When a Ga atom (bonded to 4 O; 3.20 Å from the defect) at interstitial H (charge -1; as a hydroxyl; nearest metals In at 2.6 Å, In at 2.6 Å, In at 3.2 Å, Ga at 3.2 Å and In at 3.3 Å) in amorphous In-Ga oxide (In:Ga = 3:1) is calculated with HSE06 on r2SCAN geometries (remark: such values missed their lab check; a learned potential made the glass; it may ionize in a larger cell; metals trap two of the electrons, and in HSE06 such forms are almost never as stable as charge +1), the quadrupole coupling C_Q of ⁷¹Ga is 21.0 MHz.
We ran r²SCAN on a Ga atom (bonded to 5 O; 3.96 Å from the defect) at an O vacancy (charge +2; the missing O was bonded to 3 Ga; nearest metals Ga at 2.0 Å, Ga at 2.2 Å, Ga at 2.4 Å, Zn at 3.1 Å and Ga at 3.1 Å) in amorphous Ga-Zn oxide (Ga:Zn = 2:1) (remark: such values missed their lab check; a learned potential made the glass; the sign means little, as η is near 1) and found that its quadrupole coupling C_Q of ⁷¹Ga is -17.6 MHz and its field-gradient asymmetry η is 0.92.
We ran HSE06 on r2SCAN geometries on a Ga atom (bonded to 4 O; 3.62 Å from the defect) at an O vacancy holding one H (charge +1; as H on metal; the missing O was bonded to 3 In; nearest metals In at 1.9 Å, In at 2.2 Å, In at 2.3 Å, Ga at 2.9 Å and Ga at 3.5 Å) in a-InGaZnO4 (cooling rate 3 K/ps) (remark: such values missed their lab check; a learned potential made the glass; the sign means little, as η is near 1) and found that its quadrupole coupling C_Q of ⁷¹Ga is -23.1 MHz.
We ran r²SCAN on a Ga atom (bonded to 5 O at 1.86 to 2.28 Å) in a-InGaZnO (In:Ga:Zn = 2:2:1) (sample 4, generated by quenching, no defect introduced) (remark: such values missed their lab check; a learned potential made the glass) and found that its quadrupole coupling C_Q of ⁷¹Ga is 14.3 MHz and its field-gradient asymmetry η is 0.68.